DFT results

DFT (r2SCAN) predicts that Ca2Cu3ZnGa4 in P-4m2, No. 115 has a magnitude of the Zn quadrupole coupling constant of 1.75 MHz and a highest zero-field quadrupole resonance frequency of the Zn nuclei of 0.526 MHz.
DFT (r2SCAN) gives CoRh2Pd in R3m a magnitude of the Pd quadrupole coupling constant of 13.7 MHz and a highest zero-field quadrupole resonance frequency of the Pd nuclei of 4.11 MHz.
r2SCAN+U gives Cu2NpRuO8 in Cmmm, No. 65 a magnitude of the Ru quadrupole coupling constant of 21.0 MHz and a highest zero-field quadrupole resonance frequency of the Ru nuclei of 6.30 MHz.
r2SCAN+rVV10 gives C12H10N2PtS2 in C2/c a magnitude of the S quadrupole coupling constant of 25.5 MHz and a highest zero-field quadrupole resonance frequency of the S nuclei of 13.4 MHz.
DFT (r2SCAN) predicts that KInMo2O8 in Pnma, No. 62 has a magnitude of the In quadrupole coupling constant of 41.7 MHz and a highest zero-field quadrupole resonance frequency of the In nuclei of 6.88 MHz.
r2SCAN+U predicts that Sr2NiIrO6 in Fm-3m, No. 225 has a magnitude of the Ni quadrupole coupling constant of 0.569 MHz, a highest zero-field quadrupole resonance frequency of the Ni nuclei of 0.285 MHz, an electric field gradient V_zz at O of 10.0 ×10²¹ V/m², an O quadrupolar asymmetry parameter η_Q of 0.00, a magnitude of the O quadrupole coupling constant of 6.19 MHz and a highest zero-field quadrupole resonance frequency of the O nuclei of 1.86 MHz.
r2SCAN+rVV10 predicts that Ba2Sr2BiSbO in I4mm, No. 107 has a magnitude of the Bi quadrupole coupling constant of 6.89 MHz, a highest zero-field quadrupole resonance frequency of the Bi nuclei of 1.15 MHz, an electric field gradient V_zz at Sb of -0.61 ×10²¹ V/m², a Sb quadrupolar asymmetry parameter η_Q of 0.00, a magnitude of the Sb quadrupole coupling constant of 7.97 MHz and a highest zero-field quadrupole resonance frequency of the Sb nuclei of 2.39 MHz.
DFT (r2SCAN) predicts that Rb3AsO3 in P213, No. 198 has a magnitude of the O quadrupole coupling constant of 5.87 MHz and a highest zero-field quadrupole resonance frequency of the O nuclei of 1.76 MHz.
DFT (r2SCAN) predicts that K7BaLu2B15O30 in R32, No. 155 has a magnitude of the Lu quadrupole coupling constant of 530 MHz and a highest zero-field quadrupole resonance frequency of the Lu nuclei of 114 MHz.
DFT (r2SCAN) predicts that NaMgPdCl6 in C2/c, No. 15 has a magnitude of the Mg quadrupole coupling constant of 2.41 MHz and a highest zero-field quadrupole resonance frequency of the Mg nuclei of 0.685 MHz.
DFT (r2SCAN) gives Ca2Rh4Sb3As in P-4m2, No. 115 a magnitude of the As quadrupole coupling constant of 73.7 MHz and a highest zero-field quadrupole resonance frequency of the As nuclei of 36.9 MHz.
DFT (r2SCAN) predicts that Sr2HoRuO6 in P21/c, No. 14 has a magnitude of the Ru quadrupole coupling constant of 5.28 MHz and a highest zero-field quadrupole resonance frequency of the Ru nuclei of 1.41 MHz.
DFT (r2SCAN) predicts that CaNiSi in P21/c, No. 14 has a magnitude of the Ni quadrupole coupling constant of 8.08 MHz, a highest zero-field quadrupole resonance frequency of the Ni nuclei of 4.42 MHz, an electric field gradient V_zz at Si of -4.20 ×10²¹ V/m² and a Si quadrupolar asymmetry parameter η_Q of 0.89.
DFT (r2SCAN) predicts that Ti6Bi2N in P-3m1, No. 164 has a magnitude of the Bi quadrupole coupling constant of 42.9 MHz, a highest zero-field quadrupole resonance frequency of the Bi nuclei of 7.15 MHz, an electric field gradient V_zz at N of -0.64 ×10²¹ V/m², a N quadrupolar asymmetry parameter η_Q of 0.09, a magnitude of the N quadrupole coupling constant of 0.318 MHz and a highest zero-field quadrupole resonance frequency of the N nuclei of 0.246 MHz.
DFT (r2SCAN) gives V4InGaC2 in P-6m2 a magnitude of the Ga quadrupole coupling constant of 54.5 MHz, a highest zero-field quadrupole resonance frequency of the Ga nuclei of 27.3 MHz, an electric field gradient V_zz at C of 0.11 ×10²¹ V/m² and a C quadrupolar asymmetry parameter η_Q of 0.00.
r2SCAN+rVV10 predicts that BaCaHgBi2 in Cmc21, No. 36 has a magnitude of the Ca quadrupole coupling constant of 0.971 MHz and a highest zero-field quadrupole resonance frequency of the Ca nuclei of 0.206 MHz.
DFT (r2SCAN) gives SrCa2RhO5 in Immm, No. 71 a magnitude of the Ca quadrupole coupling constant of 1.77 MHz, a highest zero-field quadrupole resonance frequency of the Ca nuclei of 0.345 MHz, an electric field gradient V_zz at Rh of 8.56 ×10²¹ V/m² and a Rh quadrupolar asymmetry parameter η_Q of 0.29.
DFT (r2SCAN) gives zinc sulfate (ZnSO4) in Cmcm, No. 63 a magnitude of the S quadrupole coupling constant of 1.24 MHz and a highest zero-field quadrupole resonance frequency of the S nuclei of 0.654 MHz.
r2SCAN+U gives Ba2Cr2Ti4O13 in C2/m, No. 12 a magnitude of the Cr quadrupole coupling constant of 3.02 MHz and a highest zero-field quadrupole resonance frequency of the Cr nuclei of 1.60 MHz.
r2SCAN+U gives brannerite-type MnV2O6 in C2/m a magnitude of the V quadrupole coupling constant of 6.47 MHz and a highest zero-field quadrupole resonance frequency of the V nuclei of 1.37 MHz.
r2SCAN+rVV10 predicts that RbK2SbCl6 in R3 has a magnitude of the Sb quadrupole coupling constant of 20.8 MHz and a highest zero-field quadrupole resonance frequency of the Sb nuclei of 6.24 MHz.
DFT (r2SCAN) predicts that Ba2PdAl7 in P-4m2 has a magnitude of the Pd quadrupole coupling constant of 24.0 MHz and a highest zero-field quadrupole resonance frequency of the Pd nuclei of 7.21 MHz.
DFT (r2SCAN) predicts that Li2AlO(BO3) in P21/c has a magnitude of the B quadrupole coupling constant of 2.68 MHz and a highest zero-field quadrupole resonance frequency of the B nuclei of 1.37 MHz.
DFT (r2SCAN) predicts that Sr3AlSbO7 in I4mm, No. 107 has a magnitude of the Sb quadrupole coupling constant of 188 MHz and a highest zero-field quadrupole resonance frequency of the Sb nuclei of 56.3 MHz.